Computed values

* ferroelectric LiNbO3 in R3c, Rh_Nb center, chemical potentials referenced to the elemental phases: rev-vdW-DF2 with HSE06 band edges (remark: not checked against measurements) ΔHf (EF = E_VBM + Eg/2) 8.35 eV, equilibrium charge state for a mid-gap Fermi level -1 e
* monoclinic HfO2 in P21/c, S on O's site next to interstitial H, on the O site with 3 Hf neighbours at a mean 2.08 Å, net spin 0 μB at charge +3 and 1 μB at charge +2: HSE06 (remark: it has rearranged away from the named sites; one charge is never the lowest (negative U); the host also self-traps holes; such energies were too low in their lab check) vertical valence-band-to-defect transition energy, initial charge +3 4.62 eV
* HfS2 (P-3m1) with V on 2.08% of the Hf sites (3.1×10²⁰ cm⁻³), bulk layered crystal, periodic array of neutral dopants, at the undoped r2SCAN+rVV10 lattice, no spin-orbit coupling: TASK on r2SCAN+rVV10 geometries (remark: not checked against measurements) minority-spin energy shift of the lowest split CBM component (doped minus undoped) -0.232 eV, spectral weight (SW) of the lowest-energy minority-spin level arising from CBM splitting 13 %, energy shift on doping of the second-lowest component of the split conduction band minimum in the minority-spin channel 0.021 eV, spectral weight of the second-lowest-energy component of the split conduction band minimum in the minority-spin channel 82 %
* gaseous ZrCl3(NEt2), name: trichloro(diethylamido)zirconium: binary-encounter-Bethe (BEB) theory on G0W0 levels//ωB97X-D3(BJ) (remark: not checked against measurements) maximum total electron-impact ionization cross section 28.3 Å², electron energy at the peak of the ionisation cross section 72 eV
* intermediate species in the vapor-phase ligand exchange of RuF5 with SiH2I2 producing RuF4I and SiH2FI, quartet, with both the old and the new bonds: PW6B95-D3(BJ)//ωB97X-D3(BJ) (remark: not checked against measurements) enthalpy relative to the separated reactants at 298 K -99.0 kJ mol⁻¹
* hydroxylated α-cristobalite SiO2(101) (single silanols, 4.9 OH/nm²), band of the Mo-O stretch of O bonded to Mo (mixed with the Si-O stretch of O bonded to Mo and Si; the higher in wavenumber of 2 such; one mode per cell) at the reacting site after the step O-MoOCl3* + H → O-MoOCl2* + HCl (earlier: MoOCl4 binds at O-H and loses Cl as HCl), 1.6 nm² surface cell: PBEsol (remark: such values missed their lab check in r2SCAN+rVV10; the product may have lower forms) harmonic vibrational wavenumber ν̃ 1032 cm^-1
* gaseous sulfuryl chloride (SO2Cl2), S atom (bonded to 2 O and 2 Cl), isolated molecular species: all-electron r2SCAN ΔSCF on r2SCAN+rVV10 geometries ΔBE(S 2p3/2) vs. gas-phase H2S (reference S bonded to 2 H) 5.46 eV
* Cu transport along the Σ11 (113)/[1-10] symmetric tilt grain boundary in face-centred cubic Rh: RPBE (remark: the same calculation in r2SCAN missed its lab check) Em of the Cu–vacancy complex on Rh sites, ∥ [1-10] 0.84 eV, Em of the Cu–vacancy complex on Rh sites, ∥ [33-2] 1.47 eV, activation energy for migration of the Cu interstitial or interstitialcy along [1-10] 1.61 eV, activation energy for migration of the Cu interstitial or interstitialcy along [33-2] 1.61 eV
* ordered GeSe0.25S0.75 in P-1, W_Ge center, chemically ordered alloy, 2i position with 3 sulfur neighbours averaging 2.44 Å away, growth most favourable to incorporation there, tungsten and germanium chemical potentials of -1.54 and 0 eV with respect to their elemental values: r2SCAN+rVV10 with HSE06 band edges (remark: not converged with the cell's size; not checked against measurements) defect formation energy of the +2 charge state for EF at the valence band edge 2.91 eV
* AlN, (Hf_Al + Hf_Al) complex, most stable geometry for each charge state: r2SCAN (remark: the spin is unsure; not checked against measurements) relaxation volume in charge state 0 17.7 Å3, strain derivative of the formation energy in charge state 0 under tensile biaxial strain in the (001) plane -460 meV/%, dE_f/dε for uniaxial stress ∥ [100] (ε > 0 in tension, q = 0, min. over orientations) -188 meV/%, strain sensitivity of the defect formation energy under [100] uniaxial tensile stress, signed maximum over orientations (q = 0) -115 meV/%
* Os in P63/mmc, N migration by the interstitial mechanism, in the fastest direction, along [001], under 1 bar each of NH3 and H2, as if the solution stayed dilute and no compound formed: r2SCAN + harmonic transition-state theory (remark: this method missed its lab check on diffusivities; reaching this path from the most stable site may cost more) common logarithm of the permeability coefficient in atoms per metre per second at 100 °C -46.0, common logarithm of the permeability coefficient in atoms per metre per second at 400 °C -15.0, common logarithm of the permeability coefficient in atoms per metre per second at 800 °C -0.4
* BN in P63mc, wurtzite-type, stretched along [0001] with transverse and shear stresses relaxed to zero: r2SCAN [2-1-10] lateral strain at a longitudinal tensile strain of 12.5% -0.9 %
* Ge-doped polar orthorhombic Hf0.75Zr0.25O2 (Pca2₁) with Ge on 3.12% of cation sites, cell and ions relaxed to zero stress, single Hf23Zr8GeO64 SQS cell: r2SCAN+rVV10 V per cation 33.27 Å3, average anion off-centring along the polar direction, relative to the fluorite sites 0.267 angstrom
* 4H-SiC, (H_i + V_C) complex, at a hexagonal (h) C lattice site, total spin moment 1 μB in the +2 charge state and 0 μB in the +1 charge state, a metastable rather than ground state in the +1 charge state: HSE06 (remark: one charge is never the lowest (negative U)) ΔQ (+2/+1) 1.83 amu^½ Å, largest atom displacement on changing charge state, +2/+1 0.19 angstrom
* H elimination from Mo((CH3)3CN)2Cl2* to Mo(CH3C(CH2)(CH3)N)((CH3)3CN)Cl2* + H* on the Cl-covered (6.8 per nm²) (110) face of molybdenum, supercell area of 1.75 nm²: rev-vdW-DF2 (remark: this method missed its lab check on clean surfaces' barriers) apparent activation energy relative to the gas-phase reactant -1.05 eV, TS energy shift, covered minus clean surface, gas-referenced 3.78 eV
* amorphous In-Ga-Zn oxide (In:Ga:Zn = 3:1:1), O atom (bonded to 2 In and 1 Ga; 2.95 Å from the defect) at an O vacancy holding two H (charge +2; as one H on metal and a hydroxyl; the missing O was bonded to 3 In and 1 Zn; nearest metals In at 2.1 Å, In at 2.2 Å, Zn at 2.7 Å, In at 2.7 Å and Zn at 2.9 Å): r2SCAN (remark: such values missed their lab check; a learned potential made the glass; the sign means little, as η is near 1) electric quadrupole coupling constant C_Q of the O-17 nucleus -3.69 MHz, asymmetry parameter of the nuclear quadrupole interaction 0.92
* H_Si in CoSi2(110) (Co/Si-terminated, site depth 3.8 Å): rev-vdW-DF2 Δz of H from the topmost clean-surface atoms (positive outward) -3.99 angstrom, Δr(H) relative to the lattice site 0.74 angstrom, d_min(H–Co) 1.74 angstrom, net Bader charge of H -0.20 e, maximum atomic displacement d_max in the host 0.65 angstrom
* amorphous In-Ga mixed oxide with a molar In-to-Ga ratio of 3:1, O atom (neighbours Ga at 1.86 Å (which has 4 O), In at 2.23 Å (5 O), In at 2.26 Å (6 O), In at 2.59 Å (6 O); 2.4 Å from the defect) at an O vacancy (charge +2; the missing O was bonded to 3 In and 1 Ga; nearest metals In at 1.9 Å, In at 2.2 Å, Ga at 2.4 Å, In at 2.6 Å and In at 3.3 Å): r2SCAN ΔSCF (remark: not checked against measurements; a learned potential made the glass; without the cell's charged background, about 0.2 eV higher per unit of positive charge) O 1s chemical shift in binding energy, referenced to the average of all O sites in the defect-free film 0.79 eV
* monolayer SnSe2 on a polar monolayer of CuBiP2Se6, √3×√3 on 1×1 cells, rotated by 30°, the polar layer strained to fit, the polar layer's dipole towards SnSe2, which lies on its side with the Cu: HSE06 on r2SCAN+rVV10 geometries (remark: not checked against measurements) theoretical band gap 1.11 eV
* B in place of Ga paired with Sc in place of Ga at the 180° domain wall on (21-30) in wurtzite GaN, an IDB* with a kink every 2½ cells, whose step moves those kinks, charge 0, defect at (0.333, 0.667, 0) and (-0.667, -0.333, 0) of the non-polar parent's cell, one defect per 87 Å² of wall: r2SCAN+rVV10 shortest bond length of B at its most favorable position at the domain wall 1.62 angstrom, B Bader charge at the energetically favored wall site 2.22 e, shortest bond length of Sc at its most favorable position at the domain wall 2.04 angstrom, Sc Bader charge at the energetically favored wall site 1.90 e, minimum bond length at B in the domain where the defect is lowest in energy 1.61 angstrom, Bader charge of B in its preferred domain 2.20 e
* non-crystalline Ga2O3, Ga atom (neighbours O at 1.78, 1.80, 1.87 and 1.90 Å; nearest metal Ga at 2.99 Å; 2.41 Å from the defect) at interstitial H (charge +1; as a hydroxyl; nearest metals Ga at 2.4 Å, Ga at 2.4 Å, Ga at 2.8 Å, Ga at 3.0 Å and Ga at 3.3 Å): HSE06 ΔSCF on r2SCAN geometries (remark: not checked against measurements; a learned potential made the glass; without the cell's charged background, about 0.2 eV higher per unit of positive charge) Ga 2p chemical shift in binding energy, referenced to the average of all Ga sites in the defect-free film 0.44 eV
* GaF3(01-12) at its fivefold site, reaction Ga* + 3 F* + 2 SiH4(g) → Ga vacancy + GaH2F(g) + 2 SiH3F(g) at a top Ga atom (originally bonded to 5 F), 2.01 nm² supercell: HSE06-D3(BJ)//r2SCAN+rVV10 (remark: r2SCAN+rVV10 missed its lab check on which materials etch) total reaction energy per atom removed 3.01 eV
* amorphous In-Ga mixed oxide with a molar In-to-Ga ratio of 1:5, O atom (neighbours Ga at 1.85 Å (which has 4 O), Ga at 1.91 Å (4 O), Ga at 1.96 Å (4 O); 2.23 Å from the defect) at an O vacancy (charge +2; the missing O was bonded to 3 Ga; nearest metals Ga at 1.8 Å, Ga at 2.3 Å, Ga at 2.4 Å, Ga at 2.5 Å and In at 3.5 Å): LAK with a full core hole on r2SCAN geometries (remark: such values missed their lab check; a learned potential made the glass) shift in the O K-edge absorption threshold with respect to the same atom without the defect 0.23 eV, E_centroid(with defect) − E_centroid(without defect) for the same atom's O K-edge absorption -0.17 eV
* initially bare Ag(111), after adsorbing 6.9 H per nm², reaction H(g) → H(surface), 0.86 nm² cell: RPBE//r2SCAN+rVV10 (remark: r2SCAN+rVV10 missed its lab check) mean reaction energy between zero coverage and this coverage -1.97 eV
* the second intermediate in the aqueous cleavage of the Si-Si bond of SiH(SiH3)2-SiH3 (a cluster model of silicon) by F⁻, 3 further explicit waters, etchant at 1 mol/L, associative path; at this point: with the bond broken and a new group on the center: B3LYP-D4/C-PCM interatomic distance r(Si-Si) for the bond to the departing group 3.481 angstrom, new-bond length d(Si–F) 1.683 angstrom, angle between the newly formed bond and the leaving-group bond 162 degrees
* cubic BN (F-43m) with Si/(Si+N) = 3.12% (2.7×10²¹ cm⁻³), neutral impurities periodically arranged on sites of 3m symmetry, undoped crystal's r2SCAN cell dimensions, no spin-orbit interaction: TASK on r2SCAN geometries (remark: not checked against measurements; another form is close in energy, and other methods may prefer it) ΔE_VBM (doped minus undoped, host cores aligned) -0.421 eV, spectral weight retained by the valence band edge 69 %, percentage contribution of silicon to the valence band maximum (VBM) 2.7 %, energy of the minority-spin valence band edge relative to the majority-spin edge 0.070 eV, ΔEC on doping (host-core aligned) -0.012 eV, CBM spectral weight 96 %
* H3PO4-mediated hydrolytic cleavage of the Si–H bond of Si(OH)3-H in water, 3 additional explicit H₂O, etchant at 1 mol L⁻¹, associative reaction path: PBE0-D3(BJ)/SMD//B3LYP-D4 (remark: this method missed its lab check) Δ‡G at 25 °C (greatest increase from the reactants or any preceding local minimum) 93.0 kJ mol⁻¹, log10 of the per-bond transition state theory rate in s⁻¹ at 25 °C in 1 M etchant -3.5
* VC in Fm-3m, F migration by the interstitial mechanism, at rest F takes a site of C and pushes that atom out: RPBE on rescaled r2SCAN geometries (remark: not checked against measurements; run without spin, though r2SCAN would give the crystal moments; the small cell strains the saddle, raising its energy; a lower path may have been missed) 3D migration energy barrier Em without zero-point correction 3.49 eV, ZPE-corrected 3D migration barrier (ZPE from r2SCAN) 3.51 eV
* polar-oriented GaN with Si3N4 overlayers, N atom (bonded to 4 Ga at 1.86 to 2.01 Å; 3.2 Å from the defect's centre; 6.0 Å into the GaN from the interface at the N face (000-1) of GaN) at an N vacancy (charge +3; 6.0 Å into the GaN from the interface at the N face (000-1) of GaN) in a stack: HSE06 ΔSCF (remark: atoms' shifts narrowly missed their lab check; one small model of the interface) N 1s chemical shift relative to the same atom in the absence of the defect 1.34 eV
* the reaction CO2* → CO* + O* on Si-terminated HfSi(210) (axes b < c < a): harmonic transition-state theory on optB88-vdW//rev-vdW-DF2 (remark: the same calculation in rev-vdW-DF2 missed its lab check on barriers) log10(k1/s⁻¹), forward step, T = 200 °C 4.3, log10(k1/s⁻¹), forward step, T = 300 °C 6.0, log10(k1/s⁻¹), forward step, T = 400 °C 7.1, log10 of the backward rate constant in site⁻¹ s⁻¹ at 300 °C and unit coverages -4.2, log₁₀ of the surface reaction probability per collision from the gas phase at 300 °C 0.0
* SiH2I2(ads) → SiH2I(ads) + I(ads) on Me-amd-precovered (3.2 nm⁻²) Co/Si-terminated CoSi(100), 1.56 nm² cell, Me-amd: N,N'-dimethylacetamidinate: RPBE//rev-vdW-DF2 (remark: it may split as it lands; the layer has a lower arrangement that the search missed; the saddle has no imaginary mode on a rigid slab; the saddle is mainly another motion than the bond's breaking; the reactant is unbound in this method, so this means little) transition-state energy relative to the adsorbed reactant 1.52 eV
* bare GaN(10-10), ordered monolayer of the thiol C4H10S (R-SH → RS* + H*, R = butyl, H* on a surface anion), 2.43 molecules per nm², 2 per cell: r2SCAN+rVV10 on rev-vdW-DF2 geometries (remark: not checked against measurements) energy of reaction per attached molecule starting from the unfunctionalised substrate and the gas (negative if downhill) -3.23 eV